Task: estimate the r²SCAN result for monoclinic ordered Sn₀.₅Ge₀.₅ (C2/m) (-3.6% (010) biaxial strain, out-of-plane dimension fixed).
Answer: average nearest-neighbor distance 2.681 Å, shortest bond length from Ge to its first coordination sphere 2.538 Å and longest Ge bond length in the first coordination shell 2.538 Å

Task: estimate the GAM result for monoclinic Co₇Ga₃ (C2/m).
Answer: magnetic moment per atom 0.95 Bohr magnetons per atom